{"formula": "GaPt2Mg4Ge", "sg": "P-6m2, hexagonal", "xc": "SevenNet-l3i5 (machine-learned potential)", "second-order elastic constant C44 [GPa]": 15.68, "Poisson's ratio ν_H in the Hill approximation": 0.394, "v_L (polycrystal) [km/s]": 3.835, "polycrystalline transverse sound velocity [km/s]": 1.607, "elastic Debye temperature θ_D [K]": 206.2}
{"formula": "TaTiVO6", "sg": "P4_2nm, tetragonal", "xc": "MACE-MPA-0 (machine-learned potential)", "second-order elastic constant C44 [GPa]": 79.86, "Poisson's ratio ν_H in the Hill approximation": 0.306, "v_L (polycrystal) [km/s]": 7.178, "polycrystalline transverse sound velocity [km/s]": 3.795, "elastic Debye temperature θ_D [K]": 563.3}
{"formula": "Al4Co3Rh", "sg": "P4/mmm, tetragonal", "xc": "PET-OMat-S (machine-learned potential)", "second-order elastic constant C44 [GPa]": 127.9, "Poisson's ratio ν_H in the Hill approximation": 0.266, "v_L (polycrystal) [km/s]": 6.814, "polycrystalline transverse sound velocity [km/s]": 3.845, "elastic Debye temperature θ_D [K]": 554.7}
{"formula": "HfLa2CaO6", "sg": "R3, rhombohedral", "xc": "SevenNet-l3i5 (machine-learned potential)", "second-order elastic constant C44 [GPa]": 51.65, "Poisson's ratio ν_H in the Hill approximation": 0.282, "v_L (polycrystal) [km/s]": 5.195, "polycrystalline transverse sound velocity [km/s]": 2.862, "elastic Debye temperature θ_D [K]": 383.4}
{"formula": "Zr2HfC2N", "sg": "P-3m1", "xc": "PET-OMAD-S (machine-learned potential)", "second-order elastic constant C44 [GPa]": 178.7, "Poisson's ratio ν_H in the Hill approximation": 0.222, "v_L (polycrystal) [km/s]": 6.977, "polycrystalline transverse sound velocity [km/s]": 4.169, "elastic Debye temperature θ_D [K]": 595.8}
{"formula": "CdLiKS2", "sg": "P3m1, trigonal", "xc": "PET-MAD-S 1.6 (machine-learned potential)", "second-order elastic constant C44 [GPa]": 21.91, "Poisson's ratio ν_H in the Hill approximation": 0.265, "v_L (polycrystal) [km/s]": 4.497, "polycrystalline transverse sound velocity [km/s]": 2.544, "elastic Debye temperature θ_D [K]": 295.1}
{"formula": "ZnCd2Mg3Se6", "sg": "P3m1, trigonal", "xc": "PET-OMat-S+D3(BJ) (machine-learned potential)", "second-order elastic constant C44 [GPa]": 13.54, "Poisson's ratio ν_H in the Hill approximation": 0.362, "v_L (polycrystal) [km/s]": 4.011, "polycrystalline transverse sound velocity [km/s]": 1.865, "elastic Debye temperature θ_D [K]": 210.3}
{"formula": "PtCaGe", "sg": "P6_3/mmc, hexagonal", "xc": "MACE-MPA-0 (machine-learned potential)", "second-order elastic constant C44 [GPa]": 36.22, "Poisson's ratio ν_H in the Hill approximation": 0.305, "v_L (polycrystal) [km/s]": 3.604, "polycrystalline transverse sound velocity [km/s]": 1.908, "elastic Debye temperature θ_D [K]": 228.9}
{"formula": "YZnAs", "sg": "P-6m2", "xc": "PET-OMat-S (machine-learned potential)", "second-order elastic constant C44 [GPa]": 50.36, "Poisson's ratio ν_H in the Hill approximation": 0.316, "v_L (polycrystal) [km/s]": 4.249, "polycrystalline transverse sound velocity [km/s]": 2.204, "elastic Debye temperature θ_D [K]": 269.1}
{"formula": "hafnium monosilicide (HfSi)", "sg": "Fm-3m, cubic", "xc": "r2SCAN meta-GGA", "second-order elastic constant C44 [GPa]": 27.63, "Poisson's ratio ν_H in the Hill approximation": 0.317, "v_L (polycrystal) [km/s]": 4.641, "polycrystalline transverse sound velocity [km/s]": 2.404, "elastic Debye temperature θ_D [K]": 300.0}
{"formula": "PdMoNbZr", "sg": "F-43m, cubic", "xc": "HSE06 hybrid DFT", "second-order elastic constant C44 [GPa]": 68.02, "Poisson's ratio ν_H in the Hill approximation": 0.341, "v_L (polycrystal) [km/s]": 5.471, "polycrystalline transverse sound velocity [km/s]": 2.688, "elastic Debye temperature θ_D [K]": 347.6}
{"formula": "Ge4S6SeTe", "sg": "R3m, rhombohedral", "xc": "PET-OMat-S (machine-learned potential)", "second-order elastic constant C44 [GPa]": 20.11, "Poisson's ratio ν_H in the Hill approximation": 0.288, "v_L (polycrystal) [km/s]": 4.210, "polycrystalline transverse sound velocity [km/s]": 2.297, "elastic Debye temperature θ_D [K]": 273.8}
{"formula": "Pb5SnS5Te", "sg": "P3m1", "xc": "rVV10", "second-order elastic constant C44 [GPa]": 21.11, "Poisson's ratio ν_H in the Hill approximation": 0.281, "v_L (polycrystal) [km/s]": 2.906, "polycrystalline transverse sound velocity [km/s]": 1.603, "elastic Debye temperature θ_D [K]": 172.7}
{"formula": "In2Cu4TiHf", "sg": "P4/mmm, tetragonal", "xc": "PET-OMat-S (machine-learned potential)", "second-order elastic constant C44 [GPa]": 73.09, "Poisson's ratio ν_H in the Hill approximation": 0.323, "v_L (polycrystal) [km/s]": 4.386, "polycrystalline transverse sound velocity [km/s]": 2.241, "elastic Debye temperature θ_D [K]": 297.8}
{"formula": "Al3N2P", "sg": "I-4m2", "xc": "GGA-PBEsol", "second-order elastic constant C44 [GPa]": 95.00, "Poisson's ratio ν_H in the Hill approximation": 0.291, "Vickers hardness predicted by an empirical model [GPa]": 10.68, "v_L (polycrystal) [km/s]": 9.038, "polycrystalline transverse sound velocity [km/s]": 4.904, "elastic Debye temperature θ_D [K]": 689.7}
{"formula": "CdAuLaSb2", "sg": "P3m1, trigonal", "xc": "PET-MAD-S 1.6 (machine-learned potential)", "second-order elastic constant C44 [GPa]": 16.97, "Poisson's ratio ν_H in the Hill approximation": 0.298, "v_L (polycrystal) [km/s]": 3.237, "polycrystalline transverse sound velocity [km/s]": 1.736, "elastic Debye temperature θ_D [K]": 186.3}